First-principles data

We ran DFT (r2SCAN) on tetragonal MgRh₂Ga₂ [P4/mbm] and found that its imaginary part of the interband dielectric function at 3 eV is 9.1 and its imaginary part of the interband dielectric function at 5 eV is 9.5.